Crystal, Symmetry, Theory, Result
hexagonal CaHg2, No. 191, "the bands' velocities (r2SCAN, with PBEsol's spin-orbit correction)", ħω_p (r²SCAN) 4.87 eV
tetragonal AcIr2In2(100) surface, No. 129, r2SCAN+rVV10, specific surface energy 1.36 J m⁻²